Formula & System & Method & Remark & Result \\
\hline
the reaction SiHI2* → SiHI* + I* on Mo(321) & - & harmonic transition-state theory on optB88-vdW//rev-vdW-DF2 & the same calculation in rev-vdW-DF2 missed its lab check on barriers; no saddle, as the path falls straight to the products; a reactant or product has no intact minimum; further bonds break past the saddle & base-10 logarithm of the per-site reverse rate constant in s⁻¹ at 300 °C and unit coverages 13.1 \\
the reaction RuO4* → RuO3* + O* on Ru(0001) precovered with 7.9 CO per nm² & 1.02 nm² cell & harmonic transition-state theory on rev-vdW-DF2 & this method missed its lab check on clean surfaces' barriers & base-10 logarithm of the per-site reverse rate constant in s⁻¹ at 300 °C and unit coverages 3.9; log₁₀ of the reaction probability per gas-surface collision at 300 °C, without blocking by the layer 0.0 \\
reaction SiCH3* → CH3* + Si* on Si-terminated tetragonal MoSi2(112) & - & harmonic transition-state theory on optB88-vdW//rev-vdW-DF2 & the same calculation in rev-vdW-DF2 missed its lab check on barriers & base-10 logarithm of the per-site reverse rate constant in s⁻¹ at 300 °C and unit coverages 0.0 \\
the reaction Ti(CH3CH(CH3)O)2* → Ti(CH3CH(CH3)O)(CH3C(CH3)O)* + H* on Al-terminated Al3Ti(110) & - & harmonic transition-state theory on rev-vdW-DF2 & this method missed its lab check on barriers; the program warned about an electronic state; the barrier may be too low, as DFT didn't follow the whole path & base-10 logarithm of the per-site reverse rate constant in s⁻¹ at 300 °C and unit coverages 10.7 \\
elementary step Ti(CH$_{3}$)Cl$_{3}$* + H* → TiCl$_{3}$* + CH$_{4}$* on C49-phase TiSi$_{2}$(021) with Si termination (axis order a < c < b) & - & harmonic transition-state theory on r²SCAN+rVV10//rev-vdW-DF2 & the same calculation in rev-vdW-DF2 missed its lab check on barriers; the surface itself rearranges; DFT didn't follow the whole path & base-10 logarithm of the per-site reverse rate constant in s⁻¹ at 300 °C and unit coverages -3.6 \\
the reaction chain-C6* → CCCC* + C2* on Ni/Si-terminated NiSi(111) & chain-C6: a chain of bare carbon atoms & harmonic transition-state theory on rev-vdW-DF2 & this method missed its lab check on barriers; the saddle has no imaginary mode on a rigid slab; the barrier may be too low, as DFT didn't follow the whole path & base-10 logarithm of the per-site reverse rate constant in s⁻¹ at 300 °C and unit coverages -1.0 \\
reaction AlH(CH$_{3}$)$_{2}$* + RhF$_{6}$* → AlH(CH$_{3}$)$_{2}$F* + RhF$_{5}$* on the Al/Rh-terminated RhAl(110) surface & - & harmonic transition-state theory on RPBE//rev-vdW-DF2 & a pose with a barely broken bond is lower; only an estimate, as no saddle converged & base-10 logarithm of the per-site reverse rate constant in s⁻¹ at 300 °C and unit coverages -25.4 \\
surface reaction Cu(CH$_{3}$CH(CH$_{2}$)NC(CH$_{3}$)NCH(CH$_{3}$)CH$_{3}$)(ads) → Cu(ads) + CH$_{3}$CH(CH$_{2}$)NC(CH$_{3}$)NCH(CH$_{3}$)CH$_{3}$(ads) on θ-CuAl$_{2}$(001), Al-terminated & - & harmonic transition-state theory on r²SCAN+rVV10//rev-vdW-DF2 & the same calculation in rev-vdW-DF2 missed its lab check on barriers; the surface itself rearranges; the saddle has no imaginary mode on a rigid slab & base-10 logarithm of the per-site reverse rate constant in s⁻¹ at 300 °C and unit coverages 5.4 \\
CH$_{3}$NCH$_{2}$* → CH$_{2}$NCH$_{2}$* + H* on the Si-terminated tetragonal WSi$_{2}$(112) surface & - & harmonic transition-state theory on r²SCAN+rVV10//rev-vdW-DF2 & the same calculation in rev-vdW-DF2 missed its lab check on barriers & base-10 logarithm of the per-site reverse rate constant in s⁻¹ at 300 °C and unit coverages 1.4; log10 of the reaction probability per incident gas molecule at 300 °C 0.0 \\
the reaction Ir(cod)(Cp)* → Ir(cyclo[CCH2CH2CHCHCH2CH2CH])(Cp)* + H* on Ir(111) & cod: 1,5-cyclooctadiene & harmonic transition-state theory on RPBE//rev-vdW-DF2 & - & base-10 logarithm of the per-site reverse rate constant in s⁻¹ at 300 °C and unit coverages -11.2; log10 of the reaction probability per incident gas molecule at 300 °C -21.8 \\
reaction AlH2(Cp)* → AlH(Cp)* + H* on Al/Ir-terminated IrAl(110) & - & harmonic transition-state theory on RPBE//rev-vdW-DF2 & the saddle has no imaginary mode on a rigid slab & base-10 logarithm of the per-site reverse rate constant in s⁻¹ at 300 °C and unit coverages 10.7; log10 of the reaction probability per incident gas molecule at 300 °C 0.0 \\
MoI$_{4}$* + SiCl$_{3}$* -> MoI$_{3}$* + SiCl$_{3}$I* on Si-terminated Mo$_{3}$Si (110) & - & harmonic transition-state theory on RPBE//rev-vdW-DF2 & an adsorbed state has a lower form, perhaps behind a barrier; a lower minimum than the products' lies just after the saddle & base-10 logarithm of the per-site reverse rate constant in s⁻¹ at 300 °C and unit coverages 6.4 \\
CH$_{3}$NCH$_{2}$(ad) → CH$_{2}$NCH$_{2}$(ad) + H(ad) on β-Mo$_{2}$N(001) (Mo/N-terminated) & - & harmonic transition-state theory on r²SCAN+rVV10//rev-vdW-DF2 & the same calculation in rev-vdW-DF2 missed its lab check on barriers; the program warned about an electronic state & base-10 logarithm of the per-site reverse rate constant in s⁻¹ at 300 °C and unit coverages 5.6 \\
reaction Al(CH3CH(CH2)CH3)(EtCp)* → Al(EtCp)* + CH3CH(CH2)CH3* on Al/Co-terminated CoAl(110) & - & harmonic transition-state theory on rev-vdW-DF2 & this method missed its lab check on barriers & base-10 logarithm of the per-site reverse rate constant in s⁻¹ at 300 °C and unit coverages 5.1 \\
surface reaction SiCH3(ads) + H(ads) → CH4(ads) + Si(ads) on Ni-terminated δ-Ni2Si(100) (lattice parameters b < a < c) & - & harmonic transition-state theory on optB88-vdW//rev-vdW-DF2 & the same calculation in rev-vdW-DF2 missed its lab check on barriers; the surface itself rearranges & base-10 logarithm of the per-site reverse rate constant in s⁻¹ at 300 °C and unit coverages -5.1 \\
reaction RhCp(CO)2* + H* → Rh(CO)2* + CpH* on Rh(211) & - & harmonic transition-state theory on r²SCAN+rVV10//rev-vdW-DF2 & the same calculation in rev-vdW-DF2 missed its lab check on barriers; the saddle is only one stage's, and another may be higher; DFT didn't follow the whole path; the slab's lower magnetic state isn't used & base-10 logarithm of the per-site reverse rate constant in s⁻¹ at 300 °C and unit coverages 7.8 \\